DFT results

Q: What does the study of adsorption in HSE06 (starting from r²SCAN's structures) give for the (10-14) Hf2CN surface in R-3m?
A: The DFT-HSE06 adsorption energy of atomic oxygen is 0.199 eV.